DFT results

| Crystal | Symmetry | Case | Theory | Result | measured |
|---|---|---|---|---|---|
| Sn4CSi3 | Amm2 | -0.5% biaxial strain in the (001) plane | PBEsol | atomic volume 23.9 Å³ per atom | - |
| Gd2S3-type Y2O3 | Pnma | -0.8% biaxial strain in the (001) plane | HSE06 | computed minimum direct band gap 4.293 eV | unstrained Y2O3 (Ia-3): band gap 5.6 eV (approximate) |
| triclinic Ta3NbO6 | No. 2 | under uniaxial strain of +2.4% in the [100] direction | r2SCAN | harmonic mean of the directional hole effective masses 1.522 m_0; E(ε) − E(0) 5.641 meV atom⁻¹; longitudinal stress in uniaxial tension (+) or compression (−) 5.628 GPa | - |
| tetragonal MgY3Sn2 | No. 123 | - | PBEsol | atomic volume 25.8 Å³ per atom | - |
| Mg2CoAl | P63/mmc | on the lattice of Mg2PtAl | HSE06 | computed bandgap energy 0.00 eV | - |
| triclinic C36H22Br3N10 | No. 2 | under an applied pressure of 0.5 GPa | rVV10 | lowest ω_opt(Γ) (< 0 if imaginary) 27.10 cm-1 | - |
| paramontroseite vanadium(IV) oxide | - | under uniaxial strain of +2% in the [001] direction | PBEsol+SOC | magnetic moment per atom 0.33 μ_B/atom | - |
| Ti2SnPtS8 | P3m1 | - | MN15 | computed bandgap energy 2.47 eV | - |
| tetragonal Pd5SnPb | No. 123 | - | r2SCAN | DOS near E_F (about ±0.2 eV) 0.249 states/eV per atom | - |
| Fe4PtPdNi2 | Cmmm | - | LDA | DOS near E_F (about ±0.2 eV) 0.674 states/eV per atom; spin polarization near the Fermi level -28.02 %; arithmetic mean of the Voigt and Reuss shear moduli 105.2 GPa; VRH Young's modulus 274.8 GPa; largest on-site spin moment 2.606 Bohr magnetons; orbital moment of the most magnetic element 0.058 Bohr magnetons | - |
| tetragonal MoRu4Cu | No. 97 | - | r2SCAN | atomic volume 14.2 Å³ per atom | - |
| Sc3GaAl2N6 | Cm | +1.6% uniaxial strain along [001] | PET-MAD-S 1.6+D3(BJ) (machine-learned potential) | atomic volume 12.1 Å³ per atom | - |